CaZrB4 (P6/mmm) by GGA-PBEsol => V/N 11.0 Å^3/atom
PdIn2SnBi (P3m1) by GGA-PBEsol => V/N 25.5 Å^3/atom
FrBrCl (C2/m), pressurized to 4 GPa by r²SCAN => V/N 35.0 Å^3/atom
Mg2CdZnSe4 (P-4m2) by r²SCAN => V/N 26.0 Å^3/atom
RhAg (P-3m1) by MACE-MPA-0 (machine-learned potential) => V/N 16.0 Å^3/atom
SrHgSi (P63/mmc), +0.8% [0001] uniaxial strain by SOGGA => V/N 25.2 Å^3/atom
Sr2AgAuO4 (C2/m) by TPSSh => V/N 15.7 Å^3/atom
Sr2Mg2Au2Si3Ge (C2) by HSE12+SOC => V/N 20.6 Å^3/atom